Calculated properties

We ran r²SCAN+U on WMoO4 (Cmmm) and found that its maximum phonon frequency is 783 cm⁻¹, its average phonon frequency is 383 cm⁻¹, its equivalent Debye temperature for the first phonon frequency moment is 735 K, its largest gap in the phonon spectrum is 0 cm⁻¹, its zero-point vibrational energy is 71.2 meV per atom and its specific heat at constant volume at 298 K is 0.323 J/g·K.
When Rb2PtI6 (Fm-3m) is calculated with r²SCAN+rVV10 (remark: has imaginary modes; without LO-TO splitting), the maximum zone-center phonon frequency (no LO-TO splitting) is 182 cm⁻¹.